Simulation summary

monoclinic ordered Mg$_{0.25}$Zn$_{0.75}$Se (Cc); hybrid DFT (HSE06); energy relative to the Cm ordering with 42% unlike pairs -1.008 meV atom⁻¹